Calculated properties

| compound | space group | system | theory | remark | result | experimental value |
|---|---|---|---|---|---|---|
| Mg3Cd3S4Se2 | P3m1 | -1.5% biaxial strain in the (0001) plane | PBEsol+D3 | - | calculated minimum direct energy gap 1.371 eV | - |
| LaF3 | P63/mmc | -1% uniaxial strain along [0001] | GGA-PBEsol | - | average transverse strain 0.203 % | - |
| TiWO5 | Cm | - | HSEsol | - | calculated minimum direct energy gap 2.851 eV | - |
| ScHfPt4Si2 | No. 38 | - | GGA-PBEsol | without LO-TO splitting | ω_max(Γ) 392 cm^-1 | - |
| Ga4PAsSb2 | Amm2 | at 1.5 GPa | GGA-PBEsol | - | median photon energy of the optical transitions 3.286 eV | - |
| IrSiP | No. 31 | +1.5% biaxial strain in the (010) plane | r²SCAN | - | cell volume per atom 16 Å^3/atom | - |
| AgPd2Zn | No. 225 | started as Fm-3m | r2SCAN+SOC | - | DOS near EF (about ±0.2 eV) 0.194 states/eV per atom; average Fermi velocity 9.497 10⁵ m/s | - |
| Hf2O | No. 136 | - | r²SCAN | doubtful | cell volume per atom 15 Å^3/atom | - |
| VRuCrPt | No. 47 | - | AM05 | - | DOS near EF (about ±0.2 eV) 0.981 states/eV per atom; average Fermi velocity 3.986 10⁵ m/s | - |
| KSbI4 | No. 12 | +0.75% biaxial strain in the (100) plane | DD-RSH-CAM | - | calculated minimum direct energy gap 2.744 eV | - |
| ordered HgSe0.125Te0.875 | No. 160 | - | Stillinger-Weber (force field) | - | GH 14.81 GPa; VRH Young's modulus 39.89 GPa; elastic stiffness constant C11 65.12 GPa; elastic stiffness constant C12 33.72 GPa; elastic stiffness constant C13 31.23 GPa; elastic stiffness constant C33 67.30 GPa | - |
| TiSn3S4Se4 | No. 6 | - | r2SCAN+rVV10 | - | cell volume per atom 24 Å^3/atom | - |
| fcc Rn | - | - | HSE03 | - | electron effective mass 0.37 mₑ | - |
| Zn3STe2 | No. 1 | - | PET-OMat-S (machine-learned potential) | - | formation energy -0.4 eV per atom | - |
| NaCd2InS4 | Cm | - | GGA-PBEsol | - | strong optical absorption onset E_onset at 10 μm⁻¹ 2.745 eV; optical reflectivity at a wavelength of 589 nm 20.16 %; index of refraction at 589 nm 2.606; optical constant k at λ = 589 nm 0.229; index of refraction at 193 nm 2.149; optical constant k at λ = 193 nm 1.589 | - |
| TaIrCoZn | No. 216 | - | PET-OMat-S (machine-learned potential) | - | GH 68.75 GPa; VRH Young's modulus 186.2 GPa; elastic stiffness constant C11 257.9 GPa; elastic stiffness constant C12 191.0 GPa; elastic stiffness constant C44 110.9 GPa; Poisson's ratio (Voigt–Reuss–Hill average) 0.354 | - |
| ordered In1.5Ga0.5Ge2O7 | No. 166 | - | MACE-MPA-0 (machine-learned potential) | - | cell volume per atom 11 Å^3/atom | - |
| SiCl3 | No. 148 | - | HSE06+BSE | - | median photon energy of the optical transitions 9.200 eV | - |
| delta-AuSn | P63/mmc | +1.5% uniaxial strain along [0001], other dimensions held | r²SCAN | - | calculated band gap Eg 0.0 eV | unstrained AuSn (B8_1, P63/mmc): band gap = 0 eV (a metal, no gap) |
| Zr2CoNiSb2 | No. 115 | on the lattice of Zr2CoNiBi2 | MACE-MPA-0 (machine-learned potential) | - | GH 70.31 GPa; VRH Young's modulus 170.8 GPa; elastic stiffness constant C11 194.8 GPa; elastic stiffness constant C12 56.60 GPa; elastic stiffness constant C13 50.09 GPa; elastic stiffness constant C33 193.6 GPa | - |
| AgCuBi | No. 139 | -1.2% uniaxial strain along [100] | SCAN+rVV10 | - | cell volume per atom 20 Å^3/atom | - |
| ordered Cd2SnS1.5Se1.5 | No. 8 | on the lattice of Pb4Sn2S3Se3 | HSE06 | doubtful: the cells may differ in a second way, such as a distortion that only some of them made, so their differences needn't come from the stated change | calculated minimum direct energy gap 1.305 eV | - |
| BaSrHgSn | No. 216 | - | PET-OMAD-S (machine-learned potential) | - | polycrystalline P-wave velocity 2.878 km/s; polycrystalline transverse sound velocity 1.701 km/s; θD from the mean sound velocity 174.1 K | - |
| NbMo3Se7Te | P3m1 | -2% biaxial strain in the (0001) plane | r2SCAN+D3(BJ) | - | calculated band gap Eg 0.0 eV | - |
| Mn3CoIn4 | No. 123 | - | r²SCAN | - | mass per unit volume 8.050 g/cm^3; average nearest-neighbor distance ⟨dNN⟩ 2.834 Å; lattice constant a 3.077 Å; length of lattice vector c 14.88 Å; mean radius of the first coordination shell around the indium site 2.944 Å | - |
| Cu8Ga | No. 139 | - | MACE-MPA-0 (machine-learned potential) | - | cell volume per atom 12 Å^3/atom | - |
| BaNbAs2 | No. 194 | - | r²SCAN | - | mass per unit volume 6.447 g/cm^3; average nearest-neighbor distance ⟨dNN⟩ 2.808 Å; lattice constant a 3.899 Å; length of lattice vector c 14.87 Å; average Nb-site bond length (6 nearest neighbors) 2.680 Å | - |
| Rb2TeCl4Br2 | No. 139 | - | GGA-PBEsol | - | cell volume per atom 31 Å^3/atom | - |
| HgCu3S3Te | No. 156 | - | GGA-PBEsol | - | DOS near EF (about ±0.2 eV) 0.583 states/eV per atom; GH 15.23 GPa; VRH Young's modulus 42.88 GPa; elastic stiffness constant C11 89.15 GPa; elastic stiffness constant C12 68.00 GPa; elastic stiffness constant C13 62.84 GPa | - |
| HfSn4Se10 | No. 164 | -3% uniaxial strain along [1-100] | rev-vdW-DF2 | - | cell volume per atom 26 Å^3/atom | - |
| In4N3P | Cm | +2.4% biaxial strain in the (001) plane | r²SCAN | - | maximum first-shell bond length around phosphorus 2.500 Å; εzz (z normal to the (001) plane) -2.107 % | - |
| ordered Cs0.5Rb0.5LiS0.5Se0.5 | No. 38 | - | HSEsol | - | calculated band gap Eg 2.7 eV | - |